Ti6GaGe (space group P-6m2), (0001) surface, sites: 1
functional: RPA, on RPBE's structures
Cl adsorption energy (RPA): -2.91 eV
atomic chlorine adsorption energy minus OH adsorption energy within the random-phase approximation (RPA): -0.18 eV